DFT results

Crystal	Space group	Theory	Bulk modulus B0 [GPa]
Y2Ni4Ge2SbAs	Amm2, No. 38	HSE06	122
CoAuSn4	P4/mmm, No. 123	PBEsol	89
GeNb3C3Sn	Amm2	PBEsol	132
La2AuCuGe2	P-6m2, No. 187	PBEsol	88
AuPbAs	P3m1, No. 156	HSE06	61
Mg2Rh3In	Cmmm, No. 65	PET-OMat-S (machine-learned potential)	126
Ca4Cd4Si3Ge	I4mm, No. 107	PBEsol	56
W2GeC	P6_3/mmc, No. 194	HSE06	263